| compound | symmetry | system | method | result |
|---|---|---|---|---|
| GeSnO4 | Cmmm | (010) surface, 10.0 Å film | DFT (PBE) | electron affinity 6.33 eV |
| Mg3ZnO4 | Pm-3m | neutral Mg vacancy, 32-atom cell | DFT (PBEsol) | mean outward shift of the defect site's first shell of neighbours 0.113 Å; largest shift of a host atom 0.126 Å |